Computed values

formula & symmetry & system & theory & surface energy γ [J/m^2] \\
\hline
Ti3Ni2Si3 & Cmcm & (001) surface, no spin & r2SCAN & 2.28 \\